Computed values

| Crystal | System | Functional | Harmonic wavenumber [cm-1] | Harmonic wavenumber (64-site cell, one k-point) [cm-1] | Harmonic wavenumber (³⁰Si in place of ²⁸Si at the defect's Si) [cm-1] | Harmonic wavenumber (¹⁸O in place of ¹⁶O at the defect's O) [cm-1] |
|---|---|---|---|---|---|---|
| zincblende GaAs | defect pair of silicon on the gallium site and oxygen on the arsenic site, charge +2, Cs symmetry, local vibrational mode: the highest of 4, shared by the defect's O and Si | r2SCAN | 849 | 850 | 839 | 819 |